Calculated properties

Ga₅Al₂Sb₇ (Cm), substitutional Cd on the Ga site (Cd_Ga) (site 2 of 5), 1 in 15
functional: PBEsol
theoretical gap between filled and empty levels: 0.000 eV

ZrNbSe4, Sb substituting for Zr in a sheet, 1 in 6
functional: PBEsol
theoretical gap between filled and empty levels: 0.000 eV